First-principles data

At the PBEsol level, IrV3Zr2 (space group P6_3/mmc, #194) shows a bulk modulus K of 189 GPa.
At the AM05 level, Fe2CrMn (space group Immm) shows an average DOS within approximately ±0.4 eV of the Fermi level of 1.212 states/eV per atom, a spin polarization near EF of 41.54 % and a largest atomic spin magnetic moment of 2.189 Bohr magnetons.
At the r²SCAN+D3(BJ) level, Sn2KSe2S2 (space group P1, #1) shows a calculated energy band gap of 1.81 eV.
According to AK13, nitrogen incorporated on the oxygen sublattice (site 1 of 3) in Mn3Cd2O8 (space group C2/m, #12) (on 1 of 16 sublattice sites) (remark: not the ground state; doubtful) has a total spin moment ms of the cell of 17 Bohr magnetons and a largest atomic spin magnetic moment of 3.011 Bohr magnetons.
According to optB88-vdW, a (001) slab of V3B3C (space group Cmcm, #63) (slab thickness = 5.9 Å) has an average DOS within approximately ±0.2 eV of the Fermi level of 0.551 states/eV per atom.
At the EV93 level, a neutral Nb-on-Ti antisite in Ti2NbSi2 (space group P4/mbm) (30-atom cell) shows an average DOS within approximately ±0.4 eV of the Fermi level of 0.474 states/eV per atom.
At the TM level, Al3B2N4P (space group Imm2, #44) (remark: doubtful: it includes the strain energy of another functional's geometry) shows a mixing energy relative to B5N4P and Al5N4P in the Imm2 structure of 135.9 meV atom⁻¹.
According to SevenNet-0+D3(BJ) (machine-learned potential), Ba4Sn3GeO12 (space group P1) has a bulk modulus K of 48 GPa.
At the r2SCAN level, a (110) slab of Pt3V2 (space group I4/mmm, #139) (slab thickness = 3.8 Å) shows an avg. NN distance rNN of 2.520 Å, a slab thickness d between the centres of the outermost atoms of 1.910 Å and a shortest nearest-neighbor distance of 2.500 Å.
According to PBEsol, a (100) slab of ZrCa2O4 (space group Pbam, #55) (slab thickness = 8.5 Å) has an electron affinity (EA) of 3.15 eV.
According to vdW-DF2, nickel incorporated on the iron sublattice in cubic perovskite strontium ferrate(IV) (on 1 of 8 sublattice sites) has an average DOS within approximately ±0.4 eV of the Fermi level of 0.280 states/eV per atom, a spin polarization near EF of -35.73 %, a total spin moment ms of the cell of 25.4 Bohr magnetons and a largest atomic spin magnetic moment of 2.740 Bohr magnetons.
At the LDA level, germanium incorporated on the oxygen sublattice (site 5 of 5) in beta-vanadium(V) oxide (on 1 of 20 sublattice sites) (remark: doubtful: it includes the strain energy of another functional's geometry) shows a substitutional energy of 4.14 eV.
According to MACE-MPA-0 (machine-learned potential), a (11-20) slab of AlRu4Ta3 (space group R-3m, #166) (slab thickness = 4.4 Å) has a surface energy γ of 2.05 J/m².
At the LAK level, MoWB4 (space group Cm) shows an average DOS within approximately ±0.4 eV of the Fermi level of 0.276 states/eV per atom.
According to HSEsol, a (11-20) slab of hematite (iron(III) oxide) (slab thickness = 4.7 Å) (remark: doubtful: it includes the strain energy of another functional's geometry) has a surface energy γ of 2.06 J/m². Experiment gives Fe2O3 (R-3c) a mean surface energy of 1.357 J/m².
At the HSE12s level, Cu5Mo (space group P4/mmm, #123) shows a calculated energy band gap of 0.00 eV.
According to HSE06, the (100) surface of ZrCoPt2 (space group I4/mmm) (7.8 Å film) has a calculated energy band gap of 0.00 eV.
According to HSE12, a (11-20) slab of PdPt2Co (space group R-3m, #166) (slab thickness = 4.1 Å) has a workfunction of 4.62 eV.
According to PBEsol, a (11-20) slab of BiAgBa (space group P6_3/mmc, #194) (slab thickness = 4.9 Å) has a VBM depth below vacuum of 3.67 eV.
At the PBEsol level, praseodymium incorporated on the lanthanum sublattice in NbLaMg2N4 (space group Pmn2_1, #31) (on 1 of 4 sublattice sites) shows a calculated largest gap near EF of 1.824 eV and a calculated energy gap between occupied and unoccupied states of 0.058 eV.
According to PBEsol, a (11-20) slab of TlYSSe (space group P6_3mc, #186) (slab thickness = 8.0 Å) has a surface energy γ of 0.61 J/m².
At the r²SCAN+rVV10 level, a neutral tellurium vacancy (site 2 of 4) in Mo4SSe3Te4 (space group P1, #1) (calculated in a cell of 24 atoms) shows an average outward movement of the atoms coordinating the defect site of -0.089 Å and a max. displacement of host atoms of 0.141 Å.
At the HISS level, a (101) slab of Cs2TeI4 (space group I4/mmm, #139) (slab thickness = 6.4 Å) shows a calculated minimum direct band gap of 3.067 eV.
According to WC, a (100) film of ScCaSe2 (t_film ≈ 8 Å, surface ∥ parent {110}_cubic, outermost Ca → Ba) has an average DOS within approximately ±0.2 eV of the Fermi level of 0.464 states/eV per atom.
At the PBEsol level, AuCu3V2 (space group Pm, #6) (remark: doubtful) shows a mixing energy relative to VAu2 and VCu2 in the Cmcm structure of -12.54 meV atom⁻¹.
At the SevenNet-l3i5 (machine-learned potential) level, Ni3CoPd2Ir2Si4 (space group Fmm2, #42) shows a Hill shear modulus of 58.22 GPa, an E_Hill of 161.8 GPa, a highest phonon frequency at q = 0 for the cell used in the calculation of 423.6 cm^-1, a mixing energy relative to IrPdNi2Si2 and IrPdCo2Si2 in the P4mm structure of -6.980 meV atom⁻¹, a Poisson's ratio (Hill) of 0.389 and a speed of sound (longitudinal, polycrystalline) of 5.579 km/s.
According to MS-PBEl, Ga2InP2Sb (space group Cm, #8) (remark: doubtful: it includes the strain energy of another functional's geometry) has a mixing energy relative to Ga3P2Sb and In3P2Sb in the Cm structure of 17.79 meV atom⁻¹.
At the r²SCAN+rVV10 level, lead incorporated on the gallium sublattice in GaZn2NO2 (space group Cmc2_1, #36) (on 1 of 6 sublattice sites) (remark: doubtful) shows a total spin moment ms of the cell of 0.926 Bohr magnetons.
According to r²SCAN+rVV10, a neutral sulfur vacancy (next to 3 Zr) in MoZrS2Te2 (space group P3m1, #156) (calculated in a cell of 24 atoms) has an average outward movement of the atoms coordinating the defect site of 0.238 Å and a max. displacement of host atoms of 0.433 Å.
According to PBEsol, the (10-11) surface of Cu7In6 (space group R-3m) (4.4 Å film) has a workfunction of 4.27 eV.
According to PBEsol, Sn8Au4CuCo (space group P-1, #2) has a ΔEf of -0.16 eV per atom.
At the HSE12s level, the (11-20) surface of Mn4AuC2As (space group P-6m2) (7.4 Å film) shows an average DOS within approximately ±0.2 eV of the Fermi level of 0.287 states/eV per atom, a spin polarization near EF of 7.08 % and a largest atomic spin magnetic moment of 3.956 Bohr magnetons.